DFT results

Calculations on the reaction Mo(PhEt)(PhEt·H)* + H2 → MoH(PhEt)* + PhEt·H2 on β-Si3N4(0001) with 6.0 OH and 6.0 NH per nm², carrying the product of O-H* + Mo(PhEt)2 → O-Mo(PhEt)(PhEt·H)* (1.50 nm² supercell, gas pressure 10 Pa) with transition-state theory on HSE06-D3(BJ)//r2SCAN+rVV10 (remark: not checked against measurements; a higher saddle may lie on the way; a lower path may exist; the reference surface relaxed to a lower form; the slab has a lower form; the surface rearranged as it relaxed; with estimated vibrations) yield a lg(r_net / s⁻¹) per site, competing pathways excluded, T = 150 °C of -8.6, a lg(r_net / s⁻¹) per site, competing pathways excluded, T = 250 °C of -6.3, a lg(r_net / s⁻¹) per site, competing pathways excluded, T = 350 °C of -4.8 and a lg(r_net / s⁻¹) per site, competing pathways excluded, T = 450 °C of -3.7. With transition-state theory on HSE06-D3(BJ)//r2SCAN+rVV10, we obtain for the reaction MoO2Cl2 → MoO2Cl2* (in which the surface's Ge-Ge bond parts) on Ge(100)-(2×1), with one H on each dimer atom (1.28 nm² cell, gas at 10 Pa) (remark: r2SCAN+rVV10 missed its lab check on sticking probabilities; the product can fall back, so it assumes a further step that takes 1 s; with estimated vibrations) a lg(r_net / s⁻¹) per site, competing pathways excluded, T = 150 °C of -10.1, a lg(r_net / s⁻¹) per site, competing pathways excluded, T = 250 °C of -8.3, a lg(r_net / s⁻¹) per site, competing pathways excluded, T = 350 °C of -8.0 and a lg(r_net / s⁻¹) per site, competing pathways excluded, T = 450 °C of -8.7. With transition-state theory on HSE06-D3(BJ)//r2SCAN+rVV10, we obtain for the reaction O-[C10H23Si]* + MoCl5 → O-MoCl4* + [C10H23Si]Cl at a full inhibitor layer of (dimethylamino)dimethyl(octyl)silane (bound by SiMe2(nOct)(NMe2) + H* → SiC10H23* + C2H7N; 2.8 per nm²) on amorphous SiO2 film surface with an areal OH density of 4.1/nm² (1.45 nm² supercell, gas pressure 10 Pa) (remark: not checked against measurements; one patch of a glass that a learned potential made; the slab has a lower form; with estimated vibrations) a lg(r_net / s⁻¹) per site, competing pathways excluded, T = 250 °C of -17.5, a lg(r_net / s⁻¹) per site, competing pathways excluded, T = 400 °C of -13.7 and a lg(r_net / s⁻¹) per site, competing pathways excluded, T = 550 °C of -11.3. With transition-state theory on optB88-vdW//r2SCAN+rVV10, we obtain for the reaction HfCp(NMe2)3 → Hf(C5H5)(NMe2)2* + NMe2* (HfCp(NMe2)3 = (cyclopentadienyl)tris(dimethylamido)hafnium) at a full inhibitor layer of butyltrihydroxysilane (bound by Si(nBu)(OH)3 → SiC4H11O3* + ½ H2; 5.1 per nm²), less one molecule per cell, on bare Ru(0001) (1.57 nm² cell, gas at 10 Pa) (remark: not checked against measurements; from a constrained structure, not a true saddle; the final products' energy is unknown; the reference layer relaxed to a lower form; with estimated vibrations) a lg(r_net / s⁻¹) per site, competing pathways excluded, T = 150 °C of -59.7, a lg(r_net / s⁻¹) per site, competing pathways excluded, T = 250 °C of -49.6 and a lg(r_net / s⁻¹) per site, competing pathways excluded, T = 350 °C of -42.7. Calculations on the reaction [C2H3O2]* + MoCl5 → Cl* + [C2H3O2]MoCl4* at a full inhibitor layer of acetic acid (bound by AcOH + OH* → C2H3O2* + H2O; 3.9 per nm²) on amorphous Ta2O5 film surface with an areal OH density of 4.7/nm² (1.27 nm² supercell, gas pressure 10 Pa) with transition-state theory on HSE06-D3(BJ)//r2SCAN+rVV10 (remark: not checked against measurements; from a constrained structure, not a true saddle; in the adsorbed product the ligand only bridges to the surface; one patch of a glass that a learned potential made; other bonds change too; the product can fall back, so it assumes a further step that takes 1 s; the slab has a lower form; with estimated vibrations) yield a lg(r_net / s⁻¹) per site, competing pathways excluded, T = 400 °C of -1.9. Calculations on the reaction O-H* + Ru(tmm)(CO)3 → O-Ru(CO)3(tmm·H)* (Ru(tmm)(CO)3 = tricarbonyl(trimethylenemethane)ruthenium) at a full inhibitor layer of 3-hexyne (bound by hexyne + H* → C6H11*; 3.1 per nm²) on TiN(111) with a full monolayer of O at the next-layer N lattice sites and 1/3 ML H bonded to O (1.62 nm² supercell, gas pressure 10 Pa) with transition-state theory on r2SCAN+rVV10 (remark: not checked against measurements; a structure isn't fully relaxed; from a constrained structure, not a true saddle; other bonds change too; the final products' energy is unknown; with estimated vibrations) yield a lg(r_net / s⁻¹) per site, competing pathways excluded, T = 150 °C of -34.5, a lg(r_net / s⁻¹) per site, competing pathways excluded, T = 250 °C of -28.0 and a lg(r_net / s⁻¹) per site, competing pathways excluded, T = 350 °C of -23.5. Calculations on the reaction Ru(EtCp)2 → Ru(EtCp)* + EtCp* (Ru(EtCp)2 = bis(ethylcyclopentadienyl)ruthenium) at a full inhibitor layer of 1,2,4-triazole (bound by triazole → C2H2N3* + ½ H2; 5.4 per nm²), less one molecule per cell, on bare Cu(111) surface (1.48 nm² supercell, gas pressure 10 Pa) with transition-state theory on optB88-vdW//r2SCAN+rVV10 (remark: not checked against measurements; a lower path may exist; a product has no bond to the surface, and might desorb; from a constrained structure, not a true saddle; the inhibitors move aside, over an unknown barrier; the product can fall back, so it assumes a further step that takes 1 s; with estimated vibrations) yield a lg(r_net / s⁻¹) per site, competing pathways excluded, T = 150 °C of -24.8, a lg(r_net / s⁻¹) per site, competing pathways excluded, T = 250 °C of -22.5 and a lg(r_net / s⁻¹) per site, competing pathways excluded, T = 350 °C of -20.9. Calculations on the reaction Mo(CO)6 → Mo(CO)5* + CO* at a full inhibitor layer of pyridine (bound by pyridine → C5H4N* + ½ H2; 4.6 per nm²), less one molecule per cell, on bare Mo(110) (1.54 nm² cell, gas at 10 Pa) with transition-state theory on rev-vdW-DF2//r2SCAN+rVV10 (remark: not checked against measurements; from a constrained structure, not a true saddle; the rate leaves out the wait in a deeper state, so may be far too fast; the top may be a constrained point on the way into the layer; with estimated vibrations) yield a lg(r_net / s⁻¹) per site, competing pathways excluded, T = 150 °C of -1.0, a lg(r_net / s⁻¹) per site, competing pathways excluded, T = 250 °C of -1.4 and a lg(r_net / s⁻¹) per site, competing pathways excluded, T = 350 °C of -1.7. Calculations on the reaction [C8H17S]* + HfCp(NMe2)3 → NMe2* + [C8H17S]Hf(C5H5)(NMe2)2 (HfCp(NMe2)3 = (cyclopentadienyl)tris(dimethylamido)hafnium) at a full inhibitor layer of 1-octanethiol (bound by OctSH + OH* → C8H17S* + H2O; 4.2 per nm²) on amorphous HfO2 film surface with an areal OH density of 6.7/nm² (1.19 nm² supercell, gas pressure 10 Pa) with transition-state theory on optB88-vdW//r2SCAN+rVV10 (remark: not checked against measurements; from a constrained structure, not a true saddle; one patch of a glass that a learned potential made; the final products' energy is unknown; with estimated vibrations) yield a lg(r_net / s⁻¹) per site, competing pathways excluded, T = 150 °C of -49.7, a lg(r_net / s⁻¹) per site, competing pathways excluded, T = 250 °C of -41.6 and a lg(r_net / s⁻¹) per site, competing pathways excluded, T = 350 °C of -36.1. With transition-state theory on rev-vdW-DF2//r2SCAN+rVV10, we obtain for the reaction Ru(tmm)(CO)3 → C7H5O3Ru* + H* (by C-H scission; Ru(tmm)(CO)3 = tricarbonyl(trimethylenemethane)ruthenium) at a full inhibitor layer of (dimethylamino)trimethylsilane (bound by SiMe3(NMe2) → SiC5H14N* + ½ H2; 1.9 per nm²), less one molecule per cell, on bare Ir(111) surface (1.59 nm² supercell, gas pressure 10 Pa) (remark: not checked against measurements; other bonds change too; with estimated vibrations) a lg(r_net / s⁻¹) per site, competing pathways excluded, T = 150 °C of 4.2, a lg(r_net / s⁻¹) per site, competing pathways excluded, T = 250 °C of 4.2 and a lg(r_net / s⁻¹) per site, competing pathways excluded, T = 350 °C of 4.1. Calculations on the reaction Ru(C5H5)(C5H4)* + H2 → RuH(C5H4)* + CpH on wurtzite CoO(0001) with 5.7 bridging OH per nm² (a model of cobalt's native oxide), carrying the product of RuCp2 → C10H9Ru* + H* (by C-H scission, and then H2O leaves to the gas, taking the surface's OH with it) (1.40 nm² cell, gas at 10 Pa) with transition-state theory on HSE06-D3(BJ)//r2SCAN+rVV10 (remark: not checked against measurements; the precursor's own reaction is doubtful) yield a lg(r_net / s⁻¹) per site, competing pathways excluded, T = 150 °C of -26.5, a lg(r_net / s⁻¹) per site, competing pathways excluded, T = 250 °C of -19.9, a lg(r_net / s⁻¹) per site, competing pathways excluded, T = 350 °C of -15.5 and a lg(r_net / s⁻¹) per site, competing pathways excluded, T = 450 °C of -12.4. With transition-state theory on r2SCAN+rVV10, we obtain for the reaction MoO2Cl2 → MoO2Cl* + Cl* at a full inhibitor layer of (dimethylamino)trimethylsilane (bound by SiMe3(NMe2) → SiC5H14N* + ½ H2; 2.0 per nm²), less one molecule per cell, on clean β-Mo2N-type tetragonal W2N(001) (1.46 nm² supercell, gas pressure 10 Pa) (remark: not checked against measurements; its electronic state is in doubt; the product can fall back, so it assumes a further step that takes 1 s; the slab has a lower form; with estimated vibrations) a lg(r_net / s⁻¹) per site, competing pathways excluded, T = 250 °C of 1.7, a lg(r_net / s⁻¹) per site, competing pathways excluded, T = 400 °C of 1.5 and a lg(r_net / s⁻¹) per site, competing pathways excluded, T = 550 °C of 1.4. With transition-state theory on optB88-vdW//r2SCAN+rVV10, we obtain for the reaction C4H7O* → C3H7* + CO* at a full inhibitor layer of butanal (bound by butanal → C4H7O* + H*; 3.8 per nm²) on bare C54-TiSi2(001) (1.57 nm² cell) (remark: r2SCAN+rVV10 missed its lab check on layers' densities and losses; the product can fall back, so it assumes a further step that takes 1 s; the products may lie far above their lowest places; the slab has a lower form; with estimated vibrations) a lg(r_net / s⁻¹) per site, competing pathways excluded, T = 150 °C of -13.0, a lg(r_net / s⁻¹) per site, competing pathways excluded, T = 250 °C of -10.5, a lg(r_net / s⁻¹) per site, competing pathways excluded, T = 350 °C of -8.8 and a lg(r_net / s⁻¹) per site, competing pathways excluded, T = 450 °C of -7.6. With transition-state theory on rev-vdW-DF2//r2SCAN+rVV10, we obtain for the reaction Ru(acac)2* + H2 → RuH(acac)* + Hacac on amorphous MoO3 with 4.1 OH per nm² (a model of molybdenum's native oxide), carrying the product of O-H* + Ru(acac)3 → O-Ru(acac)2* + Hacac (1.46 nm² cell, gas at 10 Pa) (remark: not checked against measurements; one patch of a glass that a learned potential made; the precursor's own reaction is doubtful) a lg(r_net / s⁻¹) per site, competing pathways excluded, T = 150 °C of -15.2, a lg(r_net / s⁻¹) per site, competing pathways excluded, T = 250 °C of -12.0, a lg(r_net / s⁻¹) per site, competing pathways excluded, T = 350 °C of -9.5 and a lg(r_net / s⁻¹) per site, competing pathways excluded, T = 450 °C of -7.8. Calculations on the reaction [C2H3O2]* + Ta(NMe2)5 → NMe2* + [C2H3O2]Ta(NMe2)4* (Ta(NMe2)5 = pentakis(dimethylamido)tantalum) at a full inhibitor layer of acetic acid (bound by AcOH → C2H3O2* + ½ H2; 5.2 per nm²), less one molecule per cell, on bare cubic TaN(100), distorted (1.54 nm² cell, gas at 10 Pa) with transition-state theory on r2SCAN+rVV10 (remark: not checked against measurements; from a constrained structure, not a true saddle; other bonds change too; the ideal slab's distortion is peculiar to this cell; with estimated vibrations) yield a lg(r_net / s⁻¹) per site, competing pathways excluded, T = 150 °C of -27.9, a lg(r_net / s⁻¹) per site, competing pathways excluded, T = 250 °C of -23.6 and a lg(r_net / s⁻¹) per site, competing pathways excluded, T = 350 °C of -20.7. With transition-state theory on rev-vdW-DF2//r2SCAN+rVV10, we obtain for the reaction C6H5* + H2O → C6H6 + OH* at a full inhibitor layer of C6H6 (bound by C6H6 → C6H5* + ½ H2; 2.7 per nm²) on bare W(110) surface (1.48 nm² supercell, gas pressure 10 Pa) (remark: r2SCAN+rVV10 missed its lab check on layers' densities and losses; includes a rearrangement of the surface; the loss may only thin the layer) a lg(r_net / s⁻¹) per site, competing pathways excluded, T = 150 °C of -0.1, a lg(r_net / s⁻¹) per site, competing pathways excluded, T = 250 °C of 1.0, a lg(r_net / s⁻¹) per site, competing pathways excluded, T = 350 °C of 1.5 and a lg(r_net / s⁻¹) per site, competing pathways excluded, T = 450 °C of 1.8. With transition-state theory on r2SCAN+rVV10, we obtain for the reaction O-H* + WF6 → O-WF5* + HF on amorphous RuO2 film on Ru(0001) bearing 3.8 OH/nm² (model of the native oxide on Ru) (1.57 nm² supercell, gas pressure 10 Pa) (remark: this method missed its lab check on sticking probabilities; a lower path may exist; includes a rearrangement of the surface; one patch of a glass that a learned potential made; other bonds change too) a lg(r_net / s⁻¹) per site, competing pathways excluded, T = 150 °C of 0.3. With transition-state theory on r2SCAN+rVV10, we obtain for the reaction O-H* + HfCp2Cl2 → O-Hf(C5H5)Cl2* + CpH (HfCp2Cl2 = dichlorobis(cyclopentadienyl)hafnium) on monoclinic ZrO2(-111), hydroxylated (4.5 bridging OH per nm²) (1.33 nm² supercell, gas pressure 10 Pa) (remark: this method missed its lab check on sticking probabilities; a higher saddle may lie on the way; a lower path may exist; includes a rearrangement of the surface; other bonds change too) a lg(r_net / s⁻¹) per site, competing pathways excluded, T = 150 °C of 2.3, a lg(r_net / s⁻¹) per site, competing pathways excluded, T = 250 °C of 3.9, a lg(r_net / s⁻¹) per site, competing pathways excluded, T = 350 °C of 3.6 and a lg(r_net / s⁻¹) per site, competing pathways excluded, T = 450 °C of 3.2. With transition-state theory on r2SCAN+rVV10, we obtain for the reaction Ge-H* + MoF6 → Ge-MoF5* + HF on H/Si0.5Ge0.5(100)-(2×1) (two H per dimer, one on each atom) (1.22 nm² supercell, gas pressure 10 Pa) (remark: this method missed its lab check on sticking probabilities; a higher saddle may lie on the way; an electron probably moves on adsorption; one random arrangement of the alloy; the path was followed in a higher electronic state; with estimated vibrations) a lg(r_net / s⁻¹) per site, competing pathways excluded, T = 150 °C of -10.1, a lg(r_net / s⁻¹) per site, competing pathways excluded, T = 250 °C of -8.2, a lg(r_net / s⁻¹) per site, competing pathways excluded, T = 350 °C of -6.8 and a lg(r_net / s⁻¹) per site, competing pathways excluded, T = 450 °C of -5.8. With transition-state theory on HSE06-D3(BJ)//r2SCAN+rVV10, we obtain for the reaction O-[C3H9Si]* + Hf(NMe2)4 → O-Hf(NMe2)3* + [C3H9Si]NMe2 (Hf(NMe2)4 = tetrakis(dimethylamido)hafnium) at a full inhibitor layer of (dimethylamino)trimethylsilane (bound by SiMe3(NMe2) + H* → SiC3H9* + C2H7N; 3.4 per nm²) on OH/H-terminated Si(100)-(2×1) (one of each per dimer, all OH on the same side of the dimer row) (1.18 nm² supercell, gas pressure 10 Pa) (remark: not checked against measurements; from a constrained structure, not a true saddle; the final products' energy is unknown; with estimated vibrations) a lg(r_net / s⁻¹) per site, competing pathways excluded, T = 150 °C of -52.5, a lg(r_net / s⁻¹) per site, competing pathways excluded, T = 250 °C of -43.5 and a lg(r_net / s⁻¹) per site, competing pathways excluded, T = 350 °C of -37.4. With transition-state theory on rev-vdW-DF2//r2SCAN+rVV10, we obtain for the reaction O-[C5H13O2Si]* + HfCl4 → O-HfCl3* + [C5H13O2Si]Cl* at a full inhibitor layer of trimethoxy(propyl)silane (bound by Si(nPr)(OMe)3 + H* → SiC5H13O2* + CH4O; 2.0 per nm²) on amorphous TiO2 film surface with an areal OH density of 4.1/nm² (1.46 nm² supercell, gas pressure 10 Pa) (remark: not checked against measurements; from a constrained structure, not a true saddle; one patch of a glass that a learned potential made; the product can fall back, so it assumes a further step that takes 1 s; the top may be a constrained point on the way into the layer; with estimated vibrations) a lg(r_net / s⁻¹) per site, competing pathways excluded, T = 150 °C of -9.0, a lg(r_net / s⁻¹) per site, competing pathways excluded, T = 250 °C of -9.2 and a lg(r_net / s⁻¹) per site, competing pathways excluded, T = 350 °C of -9.9. Calculations on the reaction Hf(NMe2)4 → Hf(NMe2)3* + NMe2* (Hf(NMe2)4 = tetrakis(dimethylamido)hafnium) at a full inhibitor layer of aniline (bound by aniline + OH* → C6H6N* + H2O; 4.9 per nm²), less one molecule per cell, on hydroxylated wurtzite ZnO(0001), with 5.6 bridging OH per nm² (1.44 nm² cell, gas at 10 Pa) with transition-state theory on optB88-vdW//r2SCAN+rVV10 (remark: not checked against measurements; from a constrained structure, not a true saddle; the final products' energy is unknown; the polar slab has an unscreened field; with estimated vibrations) yield a lg(r_net / s⁻¹) per site, competing pathways excluded, T = 150 °C of -45.9, a lg(r_net / s⁻¹) per site, competing pathways excluded, T = 250 °C of -38.6 and a lg(r_net / s⁻¹) per site, competing pathways excluded, T = 350 °C of -33.6. With transition-state theory on r2SCAN+rVV10, we obtain for the reaction O-H* + Ru(EtCp)2 → O-Ru(EtCp)* + EtCpH (Ru(EtCp)2 = bis(ethylcyclopentadienyl)ruthenium) at a full inhibitor layer of aniline (bound by aniline + OH* → C6H6N* + H2O; 3.3 per nm²) on hydroxylated (0001) face of hexagonal La2O3 at an areal OH density of 10.0 nm⁻² (1.20 nm² supercell, gas pressure 10 Pa) (remark: not checked against measurements; from a constrained structure, not a true saddle; the final products' energy is unknown; the slab has a lower form; the surface has many forms, and lower ones may exist; with estimated vibrations) a lg(r_net / s⁻¹) per site, competing pathways excluded, T = 150 °C of -60.4, a lg(r_net / s⁻¹) per site, competing pathways excluded, T = 250 °C of -49.2 and a lg(r_net / s⁻¹) per site, competing pathways excluded, T = 350 °C of -41.5.